Computed values

Ca₃La₃Al₂GaSi₃ (C2) by hybrid DFT (HSE06) => calculated band-gap energy 0.00 eV
NaSe₂F₂ (C2/m) by hybrid DFT (HSE06) => calculated band-gap energy 0.00 eV
Zn4AsPN6 (Cm), +1% biaxial strain in the (010) plane by DFT (PBEsol) => calculated band-gap energy 1.86 eV
ordered Ba₀.₂₅Sr₀.₇₅O₂ (Immm) by DFT (r2SCAN) => calculated band-gap energy 3.27 eV
BeZnSn₂As₄ (I-42m) by DFT (PBEsol) (remark: doubtful: the gap is so narrow that the bands may be crossed or inverted) => calculated band-gap energy 0.11 eV
Al₄NP₂As (P-4m2) by CAM-B3LYP => calculated band-gap energy 4.55 eV
Zr₂CuH₂ (I4/mmm) by DFT (LDA) => calculated band-gap energy 0.00 eV
LiBiOSe (P4/nmm), -0.75% isotropic strain within the (001) plane by M06 => calculated band-gap energy 3.00 eV